Computed values

rhombohedral W₂TiSi₂C₅ [R3m], [0001] axis strained by +3%, remaining dimensions unchanged by DFT (PBEsol) → computed Eg 0.00 eV
HfBe2 [P6/mmm] by HISS → computed Eg 0.00 eV
monoclinic Mg₂Bi₂S₄BrCl [Cm] by B3LYP+SOC → computed Eg 2.86 eV
YGaSi2 [P4/mmm] by HSE06 hybrid DFT → computed Eg 0.00 eV
orthorhombic Al₂Ga₂N₂AsSb [Pmm2] by r2SCAN meta-GGA → computed Eg 0.00 eV
tetragonal W₃Al₂ [P4/mbm], with the lattice vectors of Ta₃Al₂ by HSE06 hybrid DFT → computed Eg 0.00 eV
monoclinic In₂SeS [Cm], -2% uniaxial deformation along [010] by HSE06+D3(BJ) → computed Eg 1.95 eV
CdZn5S4Se2 [P3m1], +6.75% shear strain between [0001] and [11-20] by r2SCAN+D3(BJ) → computed Eg 1.87 eV